Computed values

| Crystal | System | Theory | Remark | Result |
|---|---|---|---|---|
| CH₂CCH₂* → CH₂CCH* + H* on Mo(321) | - | r²SCAN+rVV10//rev-vdW-DF2 | not checked against measurements | energy change of the surface reaction, each species adsorbed on its own -0.83 eV |
| *CCHCHCHC(C)CHC + *O → *CCHC(C)CHCCHC + *OH on Ru(101̄1) | - | RPBE//rev-vdW-DF2 | not checked against measurements | energy change of the surface reaction, each species adsorbed on its own 0.22 eV |
| OH-covered a-SiO₂ with 4.1 OH nm⁻² | reaction O-H* + O-Mo(NtBu)2(NMe2)* → (O)2Mo(NtBu)2* + HNMe2 (later ligand exchange; following O-H* + Mo(NtBu)2(NMe2)2 → O-Mo(NtBu)2(NMe2)* + HNMe2; the grafted Mo is bonded to one O of the surface), surface cell area 1.45 nm² | r²SCAN+rVV10 | not checked against measurements; may be largely strain; one patch of a glass that a learned potential made | reaction energy with products at infinite separation 0.73 eV; ΔE_rxn (adsorbed products, before desorption) 0.02 eV; energy of desorption of the gaseous product 0.70 eV |
| *WO₂(CH₃)Cl + *H → *WO₂Cl + *CH₄ on W(110) | - | optB88-vdW//rev-vdW-DF2 | this method puts whole depositions too far uphill | energy change of the surface reaction, each species adsorbed on its own 0.34 eV |